First-principles data

Task: estimate the PBE result for TiGe2O6 [C2, monoclinic].
Answer: density 3.313 g/cm³, mean distance to the nearest neighbour 1.766 Å, lattice constant a 9.659 Å, lattice constant b 5.109 Å, lattice constant c 5.876 Å and β of the conventional cell 91.53 °

Q: What does r2SCAN+rVV10 give for a (110) surface slab of InP (about 10 Å thick, with N for the outermost P)?
A: The calculated band gap is 0.19 eV.